O7V2Zr in Pa-3, No. 205, (100)-oriented surface, on: anion by r2SCAN+U => adsorption energy E_ads of CH3 on a surface anion 0.75 eV